Calculated properties

With RPBE on r2SCAN geometries, we obtain for Mg_Ru substitutional defect in amorphous Ru₇₀Ta₃₀ (arithmetic mean over sites) (remark: not checked against measurements; a learned potential made the glass; only 1 site gave a value; sites were chosen for an easy hop of the host's atom) a vacancy binding energy, Eb, with a neighbouring Ru vacancy (positive if attractive) of 0.29 eV and a vacancy exchange barrier with a neighboring Ru vacancy of 0.10 eV.

Calculations on Nb_Ru substitutional defect in amorphous Ru₄₆W₂₈N₂₆ (arithmetic mean over sites) with RPBE on r2SCAN geometries (remark: not checked against measurements; a learned potential made the glass; only 1 site gave a value; sites were chosen for an easy hop of the host's atom) yield a vacancy binding energy, Eb, with a neighbouring Ru vacancy (positive if attractive) of 0.23 eV and a vacancy-mechanism activation energy referenced to Ru self-diffusion, ΔEm − Eb with Eb positive for attraction of -1.14 eV.

Calculations on Hf_Ru substitutional defect in amorphous Ru₃₇Ta₃₇N₂₆ (arithmetic mean over sites) with DFT-r2SCAN (remark: not checked against measurements; a learned potential made the glass; some hops differ from the host atom's; only 1 site gave a value; sites were chosen for an easy hop of the host's atom) yield a vacancy binding energy, Eb, with a neighbouring Ru vacancy (positive if attractive) of -0.22 eV.

With RPBE on r2SCAN geometries, we obtain for Ru-site V in amorphous Ru₇₀Ta₃₀ (arithmetic mean over sites) (remark: not checked against measurements; a learned potential made the glass; sites were chosen for an easy hop of the host's atom) a vacancy binding energy, Eb, with a neighbouring Ru vacancy (positive if attractive) of 0.09 eV and a vacancy exchange barrier with a neighboring Ru vacancy of 0.24 eV.

Calculations on Li on Ru's site in amorphous Ru80P20 (mean over sites) with RPBE on r2SCAN geometries (remark: not checked against measurements; a learned potential made the glass; only 2 sites gave a value; sites were chosen for an easy hop of the host's atom) yield a vacancy binding energy, Eb, with a neighbouring Ru vacancy (positive if attractive) of 0.13 eV and a vacancy exchange barrier with a neighboring Ru vacancy of 0.42 eV.